First-principles data

Rb2AgVS4 (Fddd)
functional: r²SCAN+rVV10
ΔE for S(s) release: 0.53 eV per atom
mass fraction released as S in the first step: 6.2 %